DFT results

monoclinic K<sub>3</sub>NaTh<sub>2</sub>O<sub>6</sub> (C2/c, no. 15) by r2SCAN => static dielectric constant κ 12.7
demicheleite-(I) (bismuth thioiodide) by r2SCAN and r2SCAN+rVV10 => static dielectric constant κ 38.5